DFT results

We ran DFT-PBEsol on Ni₂GeSi (space group Pmc2₁, no. 26) and found that its formation energy is -0.46 eV/atom.

When a neutral magnesium antisite on the phosphorus site (Mg_P) in Pd₅MgP (space group P4/mmm, no. 123) (28-atom cell, from the pure elements) is calculated with PET-OMAD-S (machine-learned potential), the formation energy is 2.23 eV.